{"formula": "HfZrO4", "sg": "Pc", "case": "F on O's site next to Ti on Hf's site, polar orthorhombic phase, Hf and Zr in alternate (001) planes, charge -1, spin 1, on the O site with 2 Hf and 1 Zr at a mean 2.11 Å, about C1 symmetry, nucleus: Hf with 7 O at 2.06 to 2.22 Å, 3.38 Å from the atom with the most spin", "xc": "DD-PBE0 on HSE06 geometries", "remark": "hardly checked against measurements for such a metal; the isotropic part lacks core polarization", "¹⁷⁷Hf isotropic hyperfine parameter a_iso [MHz]": 5.05, "dipolar ¹⁷⁷Hf hyperfine coupling constant T (A∥ = a_iso + 2T) [MHz]": -0.16}
{"formula": "the reaction Rh(PF3)* → Rh* + PF3* on Si-terminated MnP-type RhSi(011) (axes b < a < c) precovered with 15.2 Si per nm²", "case": "1.58 nm² cell", "xc": "rev-vdW-DF2", "remark": "this method missed its lab check on clean surfaces' barriers; the surface itself rearranges; only an estimate, as no saddle converged", "transition-state energy relative to the adsorbed reactant [eV]": 1.62, "Ea of the reverse step, with the products adsorbed apart as the reference [eV]": 0.18}